Computed values

Formula; Symmetry; Case; Functional; Remark; Highest optical phonon frequency at Γ [cm-1]
Cl6 Mg1 Tl1 Y1; #149; -; r²SCAN; without LO-TO splitting; 287
C1 Ge5 Si2; #25; -; GFN1-xTB (tight binding); without LO-TO splitting; 424
Ir4Ga3Al; P4/mmm; -; PET-OMat-S (machine-learned potential); without LO-TO splitting; 348
Al1 Nb1 Ru2; #225; uniaxial strain ε = +1.5% along [111]; PBEsol; without LO-TO splitting; 310
As2 Cu2 Nb1; #164; -; HSE12s; without LO-TO splitting; 238
Ca1 O2; #71; external pressure of 2.5 GPa; r²SCAN; without LO-TO splitting; 914
Hg2 S1 Te1; #31; external pressure of 1.5 GPa; PET-OMat-S (machine-learned potential); without LO-TO splitting; 244
YbPdAg4; F-43m; -; PBEsol; without LO-TO splitting; 278